Hf<sub>2</sub>NbSe<sub>8</sub>Ti [Cmm2, orthorhombic] by MACE-MPA-0 (machine-learned potential) → formation energy -0.98 eV/atom